ZnOsF$_{6}$ (P3, No. 143) / SOGGA / volume: 13.1 Å³/atom
Cd$_{2}$SnSeS$_{3}$ (P1, No. 1) / GGA-PBEsol / volume: 25.5 Å³/atom
Re$_{3}$Fe$_{3}$AlGa (Fmmm, No. 69) / PET-OMat-S (machine-learned potential) / volume: 13.5 Å³/atom
MgZn$_{4}$S$_{4}$Se (Imm2, No. 44) / HSE / volume: 21.1 Å³/atom